Calculated properties

We ran DFT (PBE) on a (10-10) slab of trigonal Zr2TiN3 (space group P-3m1) (8.2 Å thick) and found that its DOS near EF (about ±0.2 eV) is 0.540 states/eV per atom.

We ran HSE06@PBE on a (010) slab of monoclinic Si2GeN4 (space group P21/m) (7.5 Å thick) and found that its theoretical bandgap is 2.2 eV.

When a neutral Si antisite on the Nb site in orthorhombic YNbSi4 (space group Amm2) (30-atom supercell) is calculated with DFT (PBE), the DOS near EF (about ±0.4 eV) is 0.310 states/eV per atom.

When a (010) slab of orthorhombic dicadmium stannate (5.0 Å thick) is calculated with PBE+D3(BJ), the VBM depth below vacuum is 5.6 eV.

When a neutral vacant Mg site in hexagonal perovskite caesium magnesium chloride (30 atoms per supercell, pure elements as reference) is calculated with PBE+D3(BJ) (remark: doubtful: it includes the strain energy of another functional's geometry), the formation enthalpy is 7.9 eV.

When TaW2N3 (space group Pm) is calculated with r2SCAN meta-GGA, the DOS near EF (about ±0.4 eV) is 0.452 states/eV per atom.

We ran r²SCAN+rVV10 on a Cl substitutional on Se (site 1 of 2) in rhombohedral ordered MgS0.5Se0.5 (space group R3m) (1 in every 8 substituted) (remark: doubtful: it includes the strain energy of another functional's geometry) and found that its substitution energy E_sub is 1.6 eV.

When orthorhombic Ca8Bi4SO (space group Cmmm) is calculated with DFT (PBEsol), the average nearest-neighbor distance around S (CN = 4) is 2.604 angstrom.

We ran Stillinger-Weber (force field) on a two-dimensional (2D) nanosheet of ordered Mo0.25W0.75Te2 and found that its ω_max(Γ) of the simulation cell is 304.1 cm^-1.

When In2GaAlO6 (space group Cm) is calculated with DFT-LDA (remark: doubtful: it includes the strain energy of another functional's geometry), the mixing energy relative to Ga3AlO6 and In3AlO6 in the Cm structure is -53.59 meV/atom.

We ran SCAN on a two-dimensional (2D) nanosheet of ordered Sn0.75Ge0.25C and found that its electron affinity (EA) is 3.3 eV.

We ran DFT-LDA on a two-dimensional (2D) nanosheet of rhombohedral MoAsI (space group R3m) (1-layer slab) (remark: doubtful) and found that its VBM depth below vacuum is 5.7 eV.